Calculated properties

## orthorhombic LaPd3Al5 [Cmcm]
DFT (r2SCAN) results
wavelength of the reflectance dip: 430 nm
reflectivity at the dip: 41 %

## monoclinic Ra4Pd [P2/m]
r2SCAN+rVV10 results
reflectivity for light of wavelength 450 nm: 56 %
reflectivity for light of wavelength 550 nm: 59 %
reflectivity for light of wavelength 633 nm: 57 %
reflectivity for light of wavelength 650 nm: 57 %

## C16H24CoN6O12 [P-1]
r2SCAN+rVV10 results
carbon 2p occupation number per atom: 2.4
C 2p-band center vs. VBM (occupied states): -6.41 eV
oxygen 2p occupation number per atom: 4.7
O 2p-band center vs. VBM (occupied states): -4.73 eV

## orthorhombic Sc3Hf [Imm2]
DFT (r2SCAN) results
magnetic moment per atom: 0.33 Bohr magnetons per atom

## orthorhombic PbGa2Br4 [Cmmm]
r2SCAN+rVV10 results
mean Bader effective charge QB of Pb: 1.19 e
mean Bader effective charge QB of Ga: 0.66 e
mean Bader effective charge QB of Br: -0.63 e

## triclinic TlPbH2Cl8 [P-1]
r2SCAN+rVV10 results
density of states at the Fermi level with spin-orbit coupling: 0.14 per eV per atom

## orthorhombic BaSn3Te4 [Cmmm]
r2SCAN+rVV10 results
Te 5s-band center vs. VBM (occupied states): -11.09 eV
tellurium 5p occupation number per atom: 4.6
Te 5p-band center vs. VBM (occupied states): -2.45 eV

## rhombohedral La2RhAl3 [R-3m]
DFT (r2SCAN) results
EFG tensor eigenvalue Vzz for Al: 1.30 ×10²¹ V/m²
quadrupole asymmetry parameter for aluminum: 0.34
magnitude of CQ(Al): 4.62 MHz
Al NQR frequency ν_NQR (highest line): 1.36 MHz

## tetragonal CsBa(O2)2 [I41/amd]
DFT (r2SCAN) results
m(O): 0.18 Bohr magnetons

## monoclinic phosphorus(V) chloride [C2/m]
r2SCAN+rVV10 results
stiffness matrix element C46: 3.5 GPa

## rhombohedral AgGaAl2 [R-3m]
DFT (r2SCAN) results
G: 32.1 GPa
Young modulus: 85.8 GPa
Poisson ratio: 0.34
mass per unit volume: 5.80 g/cm³
bulk modulus −V(∂P/∂V): 84.2 GPa
AU: 1.8

## monoclinic TlCrBr4 [C2/c]
r2SCAN+U+rVV10 results
formation energy from the elements: -0.93 eV per atom

## rhombohedral Na3Ho3SnS8 [R-3m]
DFT (r2SCAN) results
formation energy from the elements: -1.80 eV per atom

## Ga2AlAsSe3 [Cm]
r2SCAN+rVV10 results
electron effective mass for density of states calculations: 0.15 m_0
NC (300 K): 1.5e+18 per cm³
energy difference between the first and second conduction bands: 1.07 eV
valence-band hole effective mass: 0.79 m_0
hole density-of-states effective mass: 2.4 m_0
effective density of states in the valence band at 300 K: 9.4e+19 per cm³

## rhombohedral PmCuPBr [R-3m]
r2SCAN+rVV10 results
distance between the nearest copper and phosphorus atoms: 2.38 Å
distance between the nearest promethium and phosphorus atoms: 2.81 Å
distance between the nearest promethium and bromine atoms: 3.00 Å

## Na2Ni2NpS4 [C2/m]
DFT (r2SCAN) results
distance between the nearest nickel and sulfur atoms: 2.32 Å
distance between the nearest neptunium and sulfur atoms: 2.70 Å
distance between the nearest sodium and sulfur atoms: 2.93 Å